With HSE06 on r²SCAN geometries, we obtain for an H atom (of a hydroxyl; nearest O at 0.981 and 1.87 Å; its O has Zn at 2.00 Å (which has 4 O), Zn at 2.05 Å (4 O), Zn at 2.34 Å (5 O)) at interstitial H (charge +1; as a hydroxyl; nearest metals Zn at 2.3 Å, Zn at 2.4 Å, Ga at 2.6 Å, Zn at 2.7 Å and Zn at 3.1 Å) in amorphous Ga-Zn oxide (Ga:Zn = 1:2) (remark: such values missed their lab check, which had only other elements; a learned potential made the glass; includes a lasting rearrangement of the glass) a ²H quadrupolar coupling constant (C_Q) of 0.248 MHz and an asymmetry η_Q of the quadrupole coupling tensor of 0.03. Calculations on an H atom (neighbours Zn at 1.64 Å (which has 3 O), Zn at 1.75 Å (3 O); nearest O at 2.68 and 2.70 Å) at an O vacancy holding one H (charge +1; as H on metal; the missing O was bonded to 1 Ga and 3 Zn; nearest metals Zn at 1.6 Å, Ga at 2.3 Å, Zn at 2.5 Å, Ga at 3.0 Å and Zn at 3.2 Å) in amorphous indium gallium zinc oxide with an atomic ratio of In:Ga:Zn = 1:3:6 with DFT-r2SCAN (remark: such values missed their lab check, which had only other elements; a learned potential made the glass; the sign means little, as η is near 1) yield a ²H quadrupolar coupling constant (C_Q) of 0.043 MHz and an asymmetry η_Q of the quadrupole coupling tensor of 0.86. With HSE06 on r²SCAN geometries, we obtain for an H atom (of a hydroxyl; nearest O at 0.995 and 1.65 Å; its O has In at 2.10 Å (which has 6 O), In at 2.14 Å (5 O)) at interstitial H (charge +1; as a hydroxyl; nearest metals Zn at 2.6 Å, In at 2.6 Å, Ga at 2.6 Å, In at 2.7 Å and Zn at 2.8 Å) in InGaZnO₄ in the amorphous phase (remark: such values missed their lab check, which had only other elements; a learned potential made the glass; includes a lasting rearrangement of the glass) a ²H quadrupolar coupling constant (C_Q) of 0.200 MHz and an asymmetry η_Q of the quadrupole coupling tensor of 0.11. Calculations on an H atom (neighbours Ga at 1.71 Å (which has 3 O), Ga at 1.80 Å (3 O); nearest O at 2.77 and 2.83 Å) at an O vacancy holding two H (charge +2; as one H on metal and a hydroxyl; the missing O was bonded to 2 Ga and 1 Zn; nearest metals Ga at 1.9 Å, Ga at 1.9 Å, Ga at 3.5 Å, Zn at 3.8 Å and Ga at 3.8 Å) in non-crystalline Ga-Zn oxide of metal composition Ga:Zn = 1:1 with LAK on r²SCAN geometries (remark: such values missed their lab check, which had only other elements; a learned potential made the glass; includes a lasting rearrangement of the glass) yield a ²H quadrupolar coupling constant (C_Q) of 0.068 MHz and an asymmetry η_Q of the quadrupole coupling tensor of 0.26. With HSE06 on r²SCAN geometries, we obtain for an H atom (of a hydroxyl; nearest O at 0.978 and 2.08 Å; its O has Ga at 1.96 Å (which has 5 O), In at 2.17 Å (4 O)) at interstitial H (charge -1; as a hydroxyl; nearest metals Ga at 2.4 Å, In at 2.8 Å, Ga at 2.9 Å, Ga at 3.1 Å and Ga at 3.4 Å) in non-crystalline In-Ga oxide of metal composition In:Ga = 1:2 (remark: such values missed their lab check, which had only other elements; a learned potential made the glass; metals trap two of the electrons, and in HSE06 such forms are almost never as stable as charge +1) a ²H quadrupolar coupling constant (C_Q) of 0.262 MHz and an asymmetry η_Q of the quadrupole coupling tensor of 0.07. With DFT-r2SCAN, we obtain for an H atom (neighbours In at 1.75 Å (which has 4 O), In at 2.44 Å (5 O); nearest O at 2.36 and 2.48 Å) at an O vacancy with one H 2.7 Å away (charge -1; as H on metal; the missing O was bonded to 4 In; the metals nearest to the vacant site are In at 1.9 Å, In at 2.3 Å, In at 2.6 Å, In at 2.7 Å and In at 2.8 Å) in amorphous indium gallium zinc oxide with an atomic ratio of In:Ga:Zn = 3:1:1 (remark: such values missed their lab check, which had only other elements; a learned potential made the glass; it may ionize in a larger cell; metals trap two of the electrons, and in HSE06 such forms are almost never as stable as charge +1) a ²H quadrupolar coupling constant (C_Q) of 0.053 MHz and an asymmetry η_Q of the quadrupole coupling tensor of 0.25. Calculations on an H atom (of a hydroxyl; nearest O at 0.969 and 2.42 Å; its O has Ga at 1.90 Å (which has 4 O), Ga at 1.90 Å (4 O)) at interstitial H (charge +1; as a hydroxyl; nearest metals Ga at 2.5 Å, Ga at 2.5 Å, Ga at 2.8 Å, Zn at 3.1 Å and Zn at 3.3 Å) in non-crystalline Ga-Zn oxide of metal composition Ga:Zn = 5:1 with DFT-r2SCAN (remark: such values missed their lab check, which had only other elements; a learned potential made the glass) yield a ²H quadrupolar coupling constant (C_Q) of 0.284 MHz and an asymmetry η_Q of the quadrupole coupling tensor of 0.09. Calculations on an H atom (neighbours Ga at 1.53 Å (which has 3 O); nearest O at 2.72 and 2.82 Å) at an O vacancy holding one H (charge -1; as H on metal; the missing O was bonded to 3 Ga; nearest metals Ga at 1.7 Å, Ga at 1.7 Å, Ga at 1.7 Å, Ga at 3.5 Å and Ga at 3.7 Å) in amorphous indium gallium zinc oxide with an atomic ratio of In:Ga:Zn = 1:4:1 with DFT-r2SCAN (remark: such values missed their lab check, which had only other elements; a learned potential made the glass; metals trap two of the electrons, and in HSE06 such forms are almost never as stable as charge +1) yield a ²H quadrupolar coupling constant (C_Q) of 0.084 MHz and an asymmetry η_Q of the quadrupole coupling tensor of 0.02.